Calculated properties

Crystal	Space group	System	Functional	Remark	Result
CaCuGa6	P4/mmm	-	MS1	-	density of states within about 0.2 eV of the Fermi level 0.198 states/eV per atom
LiMn3S4F2	P-3m1	+1% uniaxial strain along [11-20]	rVV10	-	density of states within about 0.2 eV of the Fermi level 0.386 states/eV per atom; spin polarisation near the Fermi level 64.74 %; largest spin moment on one atom 3.994 μB; energy relative to the unstrained cell 0.343 meV/atom; uniaxial stress, positive in tension 0.721 GPa
NbNi2	Cmcm	-0.8% biaxial strain in the (001) plane	DFT-PBEsol	-	density of states within about 0.2 eV of the Fermi level 0.636 states/eV per atom; energy relative to the unstrained cell 1.814 meV/atom; mean in-plane stress, positive in tension -3.212 GPa
C54 titanium digermanide	-	-	DFT-PBEsol	-	density of states within about 0.2 eV of the Fermi level 0.360 states/eV per atom
ordered Hf0.5Zr1.5Au	P4mm	-	vdW-DF-cx	-	density of states within about 0.2 eV of the Fermi level 0.500 states/eV per atom
TiNbNi2Zn2	P-3m1	at 10 GPa	DFT-PBEsol	-	density of states within about 0.2 eV of the Fermi level 0.392 states/eV per atom
Mg4Pt2GaGe	P-6m2	-	BLYP	-	density of states within about 0.2 eV of the Fermi level 0.164 states/eV per atom
Ta7Al	Cmmm	on the lattice of V7Al	BLYP	-	density of states within about 0.2 eV of the Fermi level 0.657 states/eV per atom
ScTiAuGa	P4mm	on the lattice of ScTiIrGa	OFR2	-	density of states within about 0.2 eV of the Fermi level 0.864 states/eV per atom; mean Fermi velocity 2.971 10⁵ m/s
AgCuSn	I4/mmm	-	DFT-PBEsol	-	density of states within about 0.2 eV of the Fermi level 0.322 states/eV per atom; shear modulus (Hill average) 19.59 GPa; Young's modulus (Hill average) 54.75 GPa; elastic constant C11 121.8 GPa; elastic constant C12 53.68 GPa; elastic constant C13 77.70 GPa
Sc2ZrZnCu2Al3	Amm2	-	DFT (r2SCAN)	-	density of states within about 0.2 eV of the Fermi level 0.534 states/eV per atom
TaMoAu2	Cmmm	-	AM05	-	density of states within about 0.2 eV of the Fermi level 0.913 states/eV per atom; mean Fermi velocity 4.096 10⁵ m/s
CoPtB2	Amm2	on the lattice of CoNiB2	DFT (r2SCAN)	-	density of states within about 0.2 eV of the Fermi level 0.328 states/eV per atom; mean Fermi velocity 5.251 10⁵ m/s
Au3Pd	Pmm2	-	hybrid DFT (HSE06)	-	density of states within about 0.2 eV of the Fermi level 0.291 states/eV per atom; mean Fermi velocity 9.161 10⁵ m/s
FeGa2Te4	P-42m	-1.2% uniaxial strain along [001]	WC	not the ground state	density of states within about 0.2 eV of the Fermi level 0.346 states/eV per atom; spin polarisation near the Fermi level -75.24 %; largest spin moment on one atom 3.052 μB
In3S2	R-3m	on the lattice of Sc3S2	DFT (r2SCAN)	-	density of states within about 0.2 eV of the Fermi level 0.294 states/eV per atom